DFT results

* a-Si3N4 slab terminated by NH2 (4.3 nm⁻²) and NH (4.3 nm⁻²), reaction Mo(CO)6 → Mo(CO)5* + CO at a full inhibitor layer of methanesulfonic acid (bound by MeSO3H + NH2* → CH3SO3* + NH3; 3.4 per nm²), less one molecule per cell,, 1.16 nm² cell, gas at 10 Pa: transition-state theory on optB88-vdW//r2SCAN+rVV10 (remark: not checked against measurements; its edge-sharing tetrahedra may be unusually reactive; one patch of a glass that a learned potential made; the slab has a lower form; with estimated vibrations) Arrhenius E_a of the reaction from the adsorbed state at 250 °C 1.49 eV, log k (base 10, k in s⁻¹) for the surface reaction from the adsorbed state at 250 °C -2.3, log10 of the back-reaction rate constant in s⁻¹ at 250 °C 7.5, log10 of the reaction probability per surface collision at 250 °C -11.5
* clean W(110), reaction HfCp(OMe)3 → C8H13HfO3* + H* (by C-H scission; HfCp(OMe)3 = (cyclopentadienyl)trimethoxohafnium) at a full inhibitor layer of bis(dimethylamino)dimethylsilane (bound by SiMe2(NMe2)2 → SiC4H12N* + C2H6N*; 1.3 per nm²), 1.48 nm² cell, gas at 10 Pa: transition-state theory on r2SCAN+rVV10 (remark: not checked against measurements; with estimated vibrations) Arrhenius E_a of the reaction from the adsorbed state at 250 °C 1.11 eV, log10(ν / s⁻¹) of the reaction out of the adsorbed state at 250 °C 7.1, log k (base 10, k in s⁻¹) for the surface reaction from the adsorbed state at 250 °C -3.6, log10 of the back-reaction rate constant in s⁻¹ at 250 °C 5.0, log10 of the reaction probability per surface collision at 250 °C -16.7
* a-Al2O3 with a surface OH coverage of 7.2 per nm², reaction [C6H6N]* + Mo(CO)6 → [C6H6N]Mo(CO)5* + CO at a full inhibitor layer of aniline (bound by aniline + OH* → C6H6N* + H2O; 4.5 per nm²), less one molecule per cell,, 1.11 nm² cell, gas at 10 Pa: transition-state theory on ωB97M-V//r2SCAN+rVV10 (remark: not checked against measurements; one patch of a glass that a learned potential made; the slab has a lower form; with estimated vibrations) Arrhenius E_a of the reaction from the adsorbed state at 250 °C 1.59 eV, log k (base 10, k in s⁻¹) for the surface reaction from the adsorbed state at 250 °C -3.1, log10 of the back-reaction rate constant in s⁻¹ at 250 °C 4.6, log10 of the reaction probability per surface collision at 250 °C -15.8
* a-InGaZnO4 with a surface OH coverage of 6.9 per nm², reaction Ru(tmm)(CO)3 → Ru(tmm)(CO)2* + CO (Ru(tmm)(CO)3 = tricarbonyl(trimethylenemethane)ruthenium) at a full inhibitor layer of (dimethylamino)trimethylsilane (bound by SiMe3(NMe2) + H* → SiC3H9* + C2H7N; 3.4 per nm²), less one molecule per cell,, 1.16 nm² cell, gas at 10 Pa: transition-state theory on rev-vdW-DF2//r2SCAN+rVV10 (remark: not checked against measurements; from a constrained structure, not a true saddle; one patch of a glass that a learned potential made; the slab has a lower form; with estimated vibrations) Arrhenius E_a of the reaction from the adsorbed state at 250 °C 2.50 eV, log k (base 10, k in s⁻¹) for the surface reaction from the adsorbed state at 250 °C -11.0, log10 of the back-reaction rate constant in s⁻¹ at 250 °C 10.8, log10 of the reaction probability per surface collision at 250 °C -25.1
* a-SiO2 with a surface OH coverage of 4.1 per nm², reaction O-H* + HfCl4 → O-HfCl3* + HCl, 1.45 nm² cell, gas at 10 Pa: transition-state theory on r2SCAN+rVV10 (remark: this method missed its lab check on sticking probabilities; one patch of a glass that a learned potential made; the slab has a lower form) Arrhenius E_a of the reaction from the adsorbed state at 250 °C 0.47 eV, log10(ν / s⁻¹) of the reaction out of the adsorbed state at 250 °C 12.5, log k (base 10, k in s⁻¹) for the surface reaction from the adsorbed state at 250 °C 8.0, log10 of the back-reaction rate constant in s⁻¹ at 250 °C 9.9, log10 of the reaction probability per surface collision at 250 °C 0.0
* amorphous HfO2 with 6.7 OH per nm², reaction O-H* + HfCl4 → O-HfCl3* + HCl at a full inhibitor layer of trimethoxy(phenyl)silane (bound by SiPh(OMe)3 + H* → SiC8H11O2* + CH4O; 2.5 per nm²), 1.19 nm² cell, gas at 10 Pa: transition-state theory on optB88-vdW//r2SCAN+rVV10 (remark: not checked against measurements; an unconfirmed saddle; one patch of a glass that a learned potential made; other bonds change too; with estimated vibrations) Arrhenius E_a of the reaction from the adsorbed state at 250 °C 1.33 eV, log k (base 10, k in s⁻¹) for the surface reaction from the adsorbed state at 250 °C 0.3, log10 of the back-reaction rate constant in s⁻¹ at 250 °C 8.8, log10 of the reaction probability per surface collision at 250 °C -9.4
* Si(100)-(2×1):H with one H per dimer atom, reaction Si-H* + Ru(tmm)(CO)3 → Si-Ru(CO)3(tmm·H)* (Ru(tmm)(CO)3 = tricarbonyl(trimethylenemethane)ruthenium), 1.18 nm² cell, gas at 10 Pa: transition-state theory on optB88-vdW//r2SCAN+rVV10 (remark: r2SCAN+rVV10 missed its lab check on sticking probabilities; from a constrained structure, not a true saddle; with estimated vibrations) Arrhenius E_a of the reaction from the adsorbed state at 250 °C 1.52 eV, log k (base 10, k in s⁻¹) for the surface reaction from the adsorbed state at 250 °C -0.9, log10 of the back-reaction rate constant in s⁻¹ at 250 °C -1.9, log10 of the site-normalized forward reaction rate in s⁻¹ at 250 °C, treating the reaction as irreversible -9.7
* clean Mo(110), reaction Ru(tmm)(CO)3 → C7H5O3Ru* + H* (by C-H scission; Ru(tmm)(CO)3 = tricarbonyl(trimethylenemethane)ruthenium) at a full inhibitor layer of pyridine (bound by pyridine → C5H4N* + ½ H2; 4.6 per nm²), 1.54 nm² cell, gas at 10 Pa: transition-state theory on optB88-vdW//r2SCAN+rVV10 (remark: not checked against measurements; with estimated vibrations) Arrhenius E_a of the reaction from the adsorbed state at 250 °C 2.40 eV, log k (base 10, k in s⁻¹) for the surface reaction from the adsorbed state at 250 °C -12.5, log10 of the back-reaction rate constant in s⁻¹ at 250 °C 2.0, log10 of the reaction probability per surface collision at 250 °C -25.2
* bare TiN(100) surface, reaction [C4H9O3P]H* + MoOCl4 → [C4H9O3P]MoOCl3* + HCl at a full inhibitor layer of butylphosphonic acid (bound by BuPO3H2 → PC4H10O3* + ½ H2; 5.6 per nm²), less one molecule per cell,, 1.78 nm² cell, gas at 10 Pa: transition-state theory on rev-vdW-DF2//r2SCAN+rVV10 (remark: not checked against measurements; each molecule is taken to wait as the bound ion; the adsorbed precursor is ionized, so this holds only at about one per cell; with estimated vibrations) Arrhenius E_a of the reaction from the adsorbed state at 400 °C 1.75 eV, log k (base 10, k in s⁻¹) for the surface reaction from the adsorbed state at 400 °C -2.2
* clean Cu(111), reaction SiMe(NMe2)3 → C7H20N3Si* + H* (by C-H scission; SiMe(NMe2)3 = tris(dimethylamino)(methyl)silane), 0.88 nm² cell, gas at 10 Pa: transition-state theory on rev-vdW-DF2//r2SCAN+rVV10 (remark: this method missed its lab check on sticking probabilities) Arrhenius E_a of the reaction from the adsorbed state at 250 °C 0.61 eV, log k (base 10, k in s⁻¹) for the surface reaction from the adsorbed state at 250 °C 8.8, log10 of the back-reaction rate constant in s⁻¹ at 250 °C 9.4, log10 of the reaction probability per surface collision at 250 °C -6.6
* a-Ta2O5 with a surface OH coverage of 4.7 per nm², reaction O-H* + MoCl5 → O-MoCl4* + HCl at a full inhibitor layer of (dimethylamino)trimethylsilane (bound by SiMe3(NMe2) + H* → SiC3H9* + C2H7N; 3.9 per nm²), less one molecule per cell,, 1.27 nm² cell, gas at 10 Pa: transition-state theory on rev-vdW-DF2//r2SCAN+rVV10 (remark: not checked against measurements; from a constrained structure, not a true saddle; one patch of a glass that a learned potential made; the slab has a lower form; the true top may be higher; with estimated vibrations) Arrhenius E_a of the reaction from the adsorbed state at 400 °C 1.41 eV, log k (base 10, k in s⁻¹) for the surface reaction from the adsorbed state at 400 °C 1.8, log10 of the reaction probability per surface collision at 400 °C -12.5
* AlN(0001) with every outermost Al atom capped, 75% by NH2 and 25% by NH3, reaction N-H* + RuCp2 → N-Ru(C5H5)* + CpH (RuCp2 = bis(cyclopentadienyl)ruthenium), 1.00 nm² cell, gas at 10 Pa: transition-state theory on optB88-vdW//r2SCAN+rVV10 (remark: r2SCAN+rVV10 missed its lab check on sticking probabilities; the polar slab has an unscreened field) Arrhenius E_a of the reaction from the adsorbed state at 250 °C 3.31 eV, log k (base 10, k in s⁻¹) for the surface reaction from the adsorbed state at 250 °C -19.1, log10 of the back-reaction rate constant in s⁻¹ at 250 °C 12.5, log10 of the reaction probability per surface collision at 250 °C -30.1
* model native oxide of Cu: Cu2O(100), bridging OH coverage 5.6 per nm², reaction Ru(EtCp)2 → C14H17Ru* + H* (by C-H scission, and then H2O leaves to the gas; Ru(EtCp)2 = bis(ethylcyclopentadienyl)ruthenium) at a full inhibitor layer of acetylacetone (enol) (bound by Hacac + OH* → C5H7O2* + H2O; 2.8 per nm²), less one molecule per cell,, 1.43 nm² cell, gas at 10 Pa: transition-state theory on rev-vdW-DF2//r2SCAN+rVV10 (remark: not checked against measurements; with estimated vibrations) Arrhenius E_a of the reaction from the adsorbed state at 250 °C 1.41 eV, log k (base 10, k in s⁻¹) for the surface reaction from the adsorbed state at 250 °C -0.1, log10 of the back-reaction rate constant in s⁻¹ at 250 °C 5.3, log10 of the reaction probability per surface collision at 250 °C -12.0
* clean Ru(0001), reaction Hf(NMe2)4 → C8H23HfN4* + H* (by C-H scission; Hf(NMe2)4 = tetrakis(dimethylamido)hafnium) at a full inhibitor layer of benzaldehyde (bound by benzaldehyde → C7H5O* + ½ H2; 2.5 per nm²), 1.57 nm² cell, gas at 10 Pa: transition-state theory on rev-vdW-DF2//r2SCAN+rVV10 (remark: not checked against measurements; the inhibitors move aside, over an unknown barrier; with estimated vibrations) Arrhenius E_a of the reaction from the adsorbed state at 250 °C 0.29 eV, log k (base 10, k in s⁻¹) for the surface reaction from the adsorbed state at 250 °C 5.9, log10 of the back-reaction rate constant in s⁻¹ at 250 °C 6.1, log10 of the reaction probability per surface collision at 250 °C -6.8
* amorphous Si2N2O surface terminated with 1.7 NH2, 3.4 OH and 3.4 NH groups per nm², reaction O-H* + MoO2Cl2 → O-MoO2Cl* + HCl at a full inhibitor layer of (dimethylamino)trimethylsilane (bound by SiMe3(NMe2) + H* → SiC3H9* + C2H7N; 2.5 per nm²), 1.18 nm² cell, gas at 10 Pa: transition-state theory on optB88-vdW//r2SCAN+rVV10 (remark: not checked against measurements; its edge-sharing tetrahedra may be unusually reactive; one patch of a glass that a learned potential made; the slab has a lower form; with estimated vibrations) Arrhenius E_a of the reaction from the adsorbed state at 400 °C 1.33 eV, log k (base 10, k in s⁻¹) for the surface reaction from the adsorbed state at 400 °C 1.1, log10 of the back-reaction rate constant in s⁻¹ at 400 °C 11.9, log10 of the reaction probability per surface collision at 400 °C -12.3
* a-TiO2 with a surface OH coverage of 4.1 per nm², reaction [C2H5O]* + Ru(tmm)(CO)3 → [C2H5O]Ru(tmm)(CO)2* + CO (Ru(tmm)(CO)3 = tricarbonyl(trimethylenemethane)ruthenium) at a full inhibitor layer of ethanol (bound by EtOH + OH* → C2H5O* + H2O; 4.1 per nm²), less one molecule per cell,, 1.46 nm² cell, gas at 10 Pa: transition-state theory on optB88-vdW//r2SCAN+rVV10 (remark: not checked against measurements; an unconfirmed saddle; one patch of a glass that a learned potential made; with estimated vibrations) Arrhenius E_a of the reaction from the adsorbed state at 250 °C 1.53 eV, log k (base 10, k in s⁻¹) for the surface reaction from the adsorbed state at 250 °C -2.2, log10 of the back-reaction rate constant in s⁻¹ at 250 °C 6.3, log10 of the reaction probability per surface collision at 250 °C -13.1
* amorphous WO3 with an OH density of 4.1 nm⁻², as a model of native W oxide, reaction O-H* + Hf(NMe2)4 → O-Hf(NMe2)3* + HNMe2 (Hf(NMe2)4 = tetrakis(dimethylamido)hafnium) at a full inhibitor layer of acetic acid (bound by AcOH + OH* → C2H3O2* + H2O; 3.4 per nm²), 1.46 nm² cell, gas at 10 Pa: transition-state theory on HSE06-D3(BJ)//r2SCAN+rVV10 (remark: not checked against measurements; from a constrained structure, not a true saddle; its electronic state is in doubt; may be too low, as electrons probably enter the slab's coarsely sampled conduction band; one patch of a glass that a learned potential made; the true top may be higher; with estimated vibrations) Arrhenius E_a of the reaction from the adsorbed state at 250 °C 0.81 eV, log k (base 10, k in s⁻¹) for the surface reaction from the adsorbed state at 250 °C 5.7, log10 of the back-reaction rate constant in s⁻¹ at 250 °C 5.8, log10 of the reaction probability per surface collision at 250 °C -7.3